Computed values

| crystal | case | method | remark | non-dissociative adsorption energy (negative if bound) [eV] |
|---|---|---|---|---|
| amorphous SiO2 with 4.1 OH per 100 Å² of surface | HfCl4 adsorbed on a full inhibitor layer of acetic acid (bound by AcOH + OH* → C2H3O2* + H2O; 3.4 per nm²), less one molecule per cell,, A = 1.45 nm² per cell | r2SCAN+rVV10 | not checked against measurements; one patch of a glass that a learned potential made; the slab has a lower form | -1.27 |
| a-Si3N4 with 4.3 NH2/nm² and 4.3 NH/nm² | bis(cyclopentadienyl)ruthenium adsorbed, A = 1.16 nm² per cell | r2SCAN+rVV10 | not checked against measurements; one patch of a glass that a learned potential made; the slab has a lower form | -0.82 |
| bare TiN(100) surface | benzaldehyde adsorbed, A = 1.16 nm² per cell | rev-vdW-DF2//r2SCAN+rVV10 | not checked against measurements | -1.88 |
| amorphous Al2O3 with 7.2 OH per 100 Å² of surface | W(CO)6 adsorbed on a full inhibitor layer of (dimethylamino)trimethylsilane (bound by SiMe3(NMe2) + H* → SiC3H9* + C2H7N; 2.7 per nm²), A = 1.11 nm² per cell | ωB97M-V//r2SCAN+rVV10 | not checked against measurements; one patch of a glass that a learned potential made; the slab has a lower form | -0.69 |
| bare Ru(0001) | MoCl5 adsorbed on a full inhibitor layer of acetic acid (bound by AcOH → C2H3O2* + ½ H2; 7.6 per nm²), less one molecule per cell,, 1.57 nm² cell | optB88-vdW//r2SCAN+rVV10 | not checked against measurements; the adsorbed precursor is ionized, so this holds only at about one per cell | -1.73 |
| Cu (111), bare | tetrakis(dimethylamido)hafnium adsorbed on a full inhibitor layer of ethanethiol (bound by EtSH → C2H5S* + ½ H2; 6.1 per nm²), less one molecule per cell,, A = 1.48 nm² per cell | rev-vdW-DF2//r2SCAN+rVV10 | not checked against measurements | -0.63 |
| (110) face of silicon in which every outermost atom carries one hydrogen atom | PH3 adsorbed, A = 1.25 nm² per cell | optB88-vdW//r2SCAN+rVV10 | not checked against measurements | -0.21 |
| W (110), bare | tricarbonyl(cycloheptatriene)molybdenum adsorbed on a full inhibitor layer of trimethoxy(propyl)silane (bound by Si(nPr)(OMe)3 → SiC5H13O2* + CH2O* + ½ H2; 2.0 per nm²), less one molecule per cell,, A = 1.48 nm² per cell | r2SCAN+rVV10 | not checked against measurements; the adsorbed molecule has taken so much charge that it has all but reacted; the reference layer relaxed to a lower form | -5.63 |
| amorphous HfO2 with 6.7 OH per nm² | tricarbonyl(trimethylenemethane)ruthenium adsorbed on a full inhibitor layer of aniline (bound by aniline + OH* → C6H6N* + H2O; 4.2 per nm²), 1.19 nm² cell | HSE06-D3(BJ)//r2SCAN+rVV10 | not checked against measurements; one patch of a glass that a learned potential made | -0.54 |
| amorphous TiO2 with 4.1 OH per 100 Å² of surface | MoO2Cl2 adsorbed, A = 1.46 nm² per cell | ωB97M-V//r2SCAN+rVV10 | not checked against measurements; one patch of a glass that a learned potential made | -1.32 |
| Mo (110), bare | MoO2Cl2 adsorbed on a full inhibitor layer of (dimethylamino)trimethylsilane (bound by SiMe3(NMe2) → SiC5H14N* + ½ H2; 2.0 per nm²), less one molecule per cell,, A = 1.54 nm² per cell | rev-vdW-DF2//r2SCAN+rVV10 | not checked against measurements | -5.04 |